Simulation summary

With r2SCAN+rVV10, we obtain for trigonal CuCoCr2Te6 (P3m1) (remark: the magnetic order is undecided) a net spin moment of 0.6 Bohr magnetons per atom. Calculations on tetragonal AgGa4P3Se2 (P-4m2) with r2SCAN+rVV10 yield a net spin moment of 0.0 Bohr magnetons per atom. With r2SCAN meta-GGA, we obtain for orthorhombic V5Mn2Zn3 (Pmm2) a net spin moment of 0.1 Bohr magnetons per atom. With r2SCAN meta-GGA, we obtain for tetragonal Cu3NiAl4Se8 (P-4) a net spin moment of 0.0 Bohr magnetons per atom. With r2SCAN+rVV10, we obtain for Zn3O2S (Cmc21) a net spin moment of 0.0 Bohr magnetons per atom. Calculations on rhombohedral FeMoO3 (R-3) with r2SCAN+U yield a net spin moment of 0.0 Bohr magnetons per atom. Calculations on tetragonal MnNbO4 (I4_1md) with r2SCAN+U yield a net spin moment of 0.0 Bohr magnetons per atom. Calculations on trigonal Li2NiSi2 (P-3m1) with DFT (PBEsol) yield a net spin moment of 0.0 Bohr magnetons per atom.